SiO2 [Ama2] by GGA-PBEsol → average electron effective mass 0.55 m₀; vs lab value: SiO2 (amorphous): electron mass = 0.5 m_e (film, tunnelling effective mass, thermally grown thin oxide, Fowler-Nordheim tunnelling)
Tl3TeO3F3 [R3] by LDA → average electron effective mass 0.75 m₀
triclinic C$_{20}$H$_{16}$Br$_{2}$ [P$\bar{1}$, no. 2], +1.5% (001) biaxial strain, out-of-plane dimension fixed by rVV10 (remark: doubtful) → average electron effective mass 1.62 m₀
tetragonal Ga$_{2}$TeSe$_{4}$ [I4/m, no. 87], +2% strain applied along the [001] axis by LDA → average electron effective mass 0.22 m₀
triclinic C$_{8}$H$_{22}$N$_{2}$O$_{20}$ [P$\bar{1}$, no. 2], at p = 4.5 GPa by r2SCAN+D3(BJ) (remark: doubtful) → average electron effective mass 6.41 m₀
rhombohedral NbSeSH [R3m, no. 160] by rVV10 → average electron effective mass 0.73 m₀
trigonal HfSnO$_{4}$ [P$\bar{3}$m1, no. 164] by LDA → average electron effective mass 0.44 m₀
C7H8S [P21] by r2SCAN+D3(BJ) → average electron effective mass 1.37 m₀
orthorhombic Pb$_{4}$SnSe$_{2}$Te$_{3}$ [Imm2, no. 44], (010)-plane biaxial strain: +1.5% by WC → average electron effective mass 0.14 m₀
PbGe4O9 [C2], +3.6% uniaxial strain along [100] by LAK (remark: doubtful) → average electron effective mass 1.88 m₀
monoclinic C$_{6}$H$_{14}$N$_{8}$NiO$_{2}$ [P2$_{1}$/c, no. 14], at p = 4 GPa by rVV10 → average electron effective mass 1.69 m₀
orthorhombic HgAlNO [Pmma, no. 51] by GGA-PBEsol → average electron effective mass 0.59 m₀